At the r2SCAN with spin–orbit coupling level, InSbSe4 [P2/m] (remark: The undoped crystal's own electrons and holes change the coefficient by 10 μV/K or more up to 10²⁰ per cm³ at 300 K, up to 10²¹ at 600 K and up to 10²¹ at 900 K, and the second set's often at heavier doping and lower temperature too. Those values, of which some even have their sign reversed, hang on the overlap, and on giving electrons and holes the same relaxation time. r2SCAN can close a real gap. HSE06 gives these bands a gap of 0.11 eV) shows a undoped Seebeck coefficient (best conducting, 300 K) of 52 μV/K, a undoped Seebeck coefficient (best conducting, 600 K) of 62 μV/K, a undoped Seebeck coefficient (best conducting, 900 K) of 42 μV/K, a undoped Seebeck coefficient (second, 300 K) of -41 μV/K, a undoped Seebeck coefficient (second, 600 K) of -59 μV/K and a undoped Seebeck coefficient (second, 900 K) of -67 μV/K.
According to r2SCAN with spin–orbit coupling, Sr5P3F [P63/mcm] has a undoped Seebeck coefficient (a, 900 K) of 458 μV/K and a undoped Seebeck coefficient (c, 900 K) of 366 μV/K.